DFT results

r²SCAN run on Pb2ZrTiO6 (space group R3m), Si on Zr's site (remark: this charge state isn't settled) finished: Si–O nearest-neighbour bond length for charge -2 = 1.66 angstrom, off-centre displacement of the Si atom at charge -2 = 0.77 angstrom
r2SCAN+rVV10 run on fluorinated silicate glass (SiOF) containing 7 at.% F (Si36F8O68 cell), one Kr atom, TS geometry at one supercell's bottleneck, ringed by 7 Si and 7 O atoms and centred 2.02 Å from the nearest atom of the empty host, with a closest Kr–O contact of 2.79 Å (remark: the glass is a bond-switching model) finished: Bader topological charge of Kr = 0.02 e, maximum atomic displacement of the glass = 0.79 angstrom, deformation energy of the glass = 0.61 eV
LAK on r2SCAN geometries run on amorphous In-Ga-Zn oxide (In:Ga:Zn = 10:1:1), In atom (bonded to 5 O; 3.52 Å from the defect) at an O vacancy (charge +2; the missing O was bonded to 3 In and 1 Zn; nearest metals In at 2.5 Å, In at 2.5 Å, In at 2.6 Å, Zn at 2.7 Å and In at 3.3 Å) (remark: such values missed their lab check, which had only other elements; a learned potential made the glass) finished: ¹¹⁵In C_Q = -128 MHz
harmonic transition-state theory on optB88-vdW//rev-vdW-DF2 run on elementary step SiCl3I* + * → SiCl2I* + Cl* on CoSi2(111) with Si termination (remark: the same calculation in rev-vdW-DF2 missed its lab check on barriers) finished: log10 of the rate constant of the forward reaction in s⁻¹ at 200 °C = 1.6, log10 of the rate constant of the forward reaction in s⁻¹ at 300 °C = 3.7, log10 of the rate constant of the forward reaction in s⁻¹ at 400 °C = 5.1, log10 of the reverse rate constant in s⁻¹ at 300 °C, per site at unit coverages = -2.9, log10 of the probability of reaction per surface impingement from the gas at 300 °C = -8.2
r²SCAN run on amorphous InGaZnO4 with a low mass density of 5.53 g cm⁻³, O atom (bonded to 1 In, 1 Ga and 2 Zn; 3.15 Å from the defect) at an O vacancy holding one H (charge -1; as H on metal; the missing O was bonded to 2 In and 1 Ga; nearest metals In at 1.9 Å, Ga at 1.9 Å, In at 2.1 Å, Zn at 3.9 Å and Zn at 3.9 Å) (remark: such values missed their lab check; a learned potential made the glass; metals trap two of the electrons, and in HSE06 such forms are almost never as stable as charge +1) finished: ¹⁷O NMR quadrupolar coupling parameter C_Q = -2.93 MHz, η (EFG) = 0.71
r²SCAN run on Ru at the Σ9 (114)[1-10] symmetric tilt grain boundary in bcc Mo, 1.19 solute atoms per nm² (remark: this method missed its lab check) finished: most negative segregation energy among the sites, from the most stable site in bulk Mo (negative = attractive) = -1.17 eV
HSE run on Si-doped monoclinic (P21/c) HfO2 with 6.25% of the cation sites substituted, the dopants filling adjacent cation planes in turn, normal to the polar phase's c axis, variable-cell relaxation to zero stress, Hf30Si2O64 supercell (remark: not checked against measurements) finished: one third of the trace of the optical dielectric tensor = 4.20
r²SCAN run on cubic columbium (space group Im-3m), Ru impurity (remark: this method missed its lab check) finished: activation energy for interstitial diffusion at equilibrium, referenced to the most stable site = 3.49 eV
ωB97X-D3(BJ) run on the reactant complex of the gas-phase silylation AlH(CH3)2 + SiH2Cl2 → Al(SiHCl2)(CH3)2 + H2, singlet finished: Al–H separation for the bond that undergoes scission in the reaction = 1.62 angstrom, aluminum-hydrogen bond order from Mayer analysis for the bond that the reaction breaks = 0.77, H–Si separation for the bond that undergoes scission in the reaction = 1.46 angstrom, hydrogen-silicon bond order from Mayer analysis for the bond that the reaction breaks = 0.95, Al-Si bond distance (bond that forms during the reaction) = 3.19 angstrom, Al–Si Mayer BO (bond made in the reaction) = 0.10
RPBE run on normal As–As bond in the vicinity of the In0.5Ga0.5As(001)/Al2O3 interface (In0.5Ga0.5As with As termination), 1.2 Å into the In0.5Ga0.5As from interface 1, the upper As-terminated (001) face of In0.5Ga0.5As against Al2O3, total charge 0, reaction: among the atoms of As-As + HF, a step that breaks As-As, Al-O and F-H and forms As-As, As-H, Al-F and Al-F (remark: one path at one site in one model; an end point may not be fully relaxed; not checked against measurements) finished: E_FS relative to neutral site + HF(g) = -0.86 eV
harmonic transition-state theory on optB88-vdW//rev-vdW-DF2 run on reaction Zn(Me-amd)(C2H5)* → Zn(C2H5)* + Me-amd* on Cu(111), Me-amd: N,N'-dimethylacetamidinate (remark: the same calculation in rev-vdW-DF2 missed its lab check on barriers; no saddle, as the path falls straight to the products; a reactant or product has no intact minimum) finished: log10 of the reverse rate constant in s⁻¹ at 300 °C, per site at unit coverages = 11.7
r2SCAN+rVV10 run on tetragonal HfO2:Gd,Nb (P42/nmc, 6.25% Gd and 6.25% Nb relative to all cations), fully relaxed Hf28Gd2Nb2O64 supercell, one special quasi-random structure (remark: not checked against measurements; the tetragonal cell is distorted, and is tetragonal only on average) finished: short lattice constant of the pseudocubic cell = 5.073 angstrom, middle pseudocubic lattice parameter = 5.088 angstrom, pseudocubic long-axis length = 5.188 angstrom
BEEF-vdW on rescaled rev-vdW-DF2 geometries run on Sn substituting for one Si atom in the top layer of the Co/Si-terminated CoSi(100) surface (remark: the same calculation in rev-vdW-DF2 missed its lab check on pure metals) finished: impurity segregation energy, E(this site) − E(same site type 4.4 Å deep) = -2.28 eV
transition-state theory on r2SCAN+rVV10 (no better than guessing on published processes) run on clean (110) surface of tungsten in comparison with amorphous HfO2 bearing 6.7 OH per square nanometer, initial uptake of tetrakis(dimethylamido)hafnium after the inhibitor bis(dimethylamino)dimethylsilane (100 Pa; a full layer wherever it stays), precursor supplied at 10 Pa (remark: this method missed its lab check on sticking probabilities; first steps on ideal surfaces, not a film's selectivity; one patch of a glass that a learned potential made; the limits are for a further step that takes 1 s or no time; this approach missed its lab check on selectivity; uptake on HfO2 is rough; uptake on W(110) may be too high) finished: lower bound on the uptake rate on W(110) relative to that on HfO2 at 150 °C, as log10 = -8.7, lower bound on the uptake rate on W(110) relative to that on HfO2 at 250 °C, as log10 = -6.9, lower bound on the uptake rate on W(110) relative to that on HfO2 at 350 °C, as log10 = -5.7, upper bound for the uptake rate on W(110) relative to that on HfO2, as log10, at 150 °C = -3.5, upper bound for the uptake rate on W(110) relative to that on HfO2, as log10, at 250 °C = -2.7, upper bound for the uptake rate on W(110) relative to that on HfO2, as log10, at 350 °C = -2.1
r²SCAN run on cubic germanium (space group Fd-3m), uniaxial strain ⊥ (110), zero transverse strain finished: bond length d of the most stretched Ge–Ge pair at a tensile strain of 15% = 2.671 angstrom, bond length d of the most stretched Ge–Ge pair at a tensile strain of 18% = 2.719 angstrom, bond length d of the most stretched Ge–Ge pair at a tensile strain of 21% = 2.769 angstrom, bond length d of the most stretched Ge–Ge pair at a tensile strain of 24% = 2.825 angstrom, bond length d of the most stretched Ge–Ge pair at a tensile strain of 27% = 2.878 angstrom, bond length d of the most stretched Ge–Ge pair at a tensile strain of 30% = 2.937 angstrom
rev-vdW-DF2//r2SCAN+rVV10 run on (100) surface of HfF4, reaction Hf* + 4 F* + 2 Hhfac(g) → Hf vacancy + HfF2(hfac)2(g) + 2 HF(g) at a top Hf atom (originally bonded to 6 F), 1.52 nm² supercell (remark: r2SCAN+rVV10 missed its lab check on which materials etch) finished: energy change of the overall reaction per etched atom = 2.40 eV